Simulation summary

NbI5/SiHCl3/H2 thermal ALD of NbSi2 (dosed in that order) on Si-terminated NbSi2(10-12), doses: 10 Pa for 2 s then 100 Pa for 10 s then 100 Pa for 10 s, with 5 s purges by a mean-field microkinetic model on rev-vdW-DF2 (worse than guessing on published processes) (remark: this model missed its lab check; saturation is unsure, as dense layers rebuild the surface; no growth of NbSi2, with solid Nb3I8 favoured; that may be false, as this functional puts deposition too far uphill) => net Nb GPC at 100 °C 0.00 atoms/nm², net Si GPC at 100 °C 0.00 atoms/nm²